Simulation summary

mercury zinc telluride HgZn2Te3 (Cc), (010)-oriented surface, 6.6-Å-thick slab
functional: HSE06 hybrid DFT
average nearest-neighbour interatomic distance: 2.634 angstrom
extent of the slab's atomic coordinates along the surface normal: 4.677 angstrom
closest atom–atom distance: 2.591 angstrom

Mg5Rh6Cu intermetallic (Immm), (001)-oriented surface, 6.5-Å-thick slab
functional: r2SCAN meta-GGA
average nearest-neighbour interatomic distance: 2.584 angstrom
extent of the slab's atomic coordinates along the surface normal: 4.537 angstrom
closest atom–atom distance: 2.512 angstrom

Sc4GeTe4(110) surface (C2/m), 7.6-Å-thick slab
functional: r2SCAN meta-GGA
average nearest-neighbour interatomic distance: 2.691 angstrom
extent of the slab's atomic coordinates along the surface normal: 7.644 angstrom
closest atom–atom distance: 2.521 angstrom

vanadium sulfide VS (P-6m2), (11-20)-oriented surface, 9.3-Å-thick slab
functional: GGA-PBEsol
average nearest-neighbour interatomic distance: 2.326 angstrom
extent of the slab's atomic coordinates along the surface normal: 8.163 angstrom
closest atom–atom distance: 2.295 angstrom